* In3GaSe3S (P3m1), +1.5% biaxial strain in the (0001) plane: PBE+D3(BJ) (remark: without LO-TO splitting) maximum zone-center phonon frequency (no LO-TO splitting) 265 cm-1
* ordered In<sub>0.75</sub>Al<sub>0.25</sub>N (Cm): PET-OMat-S (machine-learned potential) (remark: without LO-TO splitting) maximum zone-center phonon frequency (no LO-TO splitting) 616 cm-1
* GeBi2Sb2Te7 (P-3m1): LDA (remark: without LO-TO splitting) maximum zone-center phonon frequency (no LO-TO splitting) 168 cm-1
* GaBP2 (P-4m2): PBEsol (remark: without LO-TO splitting) maximum zone-center phonon frequency (no LO-TO splitting) 675 cm-1
* ordered AlAs<sub>0.5</sub>Sb<sub>0.5</sub> (P3m1), lattice parameters set to Ga<sub>2</sub>AsSb values: SevenNet-0 (machine-learned potential) (remark: without LO-TO splitting) maximum zone-center phonon frequency (no LO-TO splitting) 310 cm-1
* TiSe2, sheet, -3% biaxial strain in its plane: PBEsol (remark: without LO-TO splitting) maximum zone-center phonon frequency (no LO-TO splitting) 328 cm-1
* Ge3Si5 (Cm), +1.5% uniaxial strain along [100], other dimensions held: PET-OMat-S (machine-learned potential) (remark: without LO-TO splitting) maximum zone-center phonon frequency (no LO-TO splitting) 474 cm-1
* B2 ruthenium monoaluminide: r2SCAN (remark: without LO-TO splitting) maximum zone-center phonon frequency (no LO-TO splitting) 325 cm-1